NaNdSe2 (R-3m): theory against experiment

Lattice constant a: calculated: PBEsol 4.224 Å | expt.: 4.25 Å (α-NaFeO2 type, hexagonal axes)
Lattice constant c: calculated: PBEsol 20.42 Å | expt.: 20.82 Å (α-NaFeO2 type, hexagonal axes)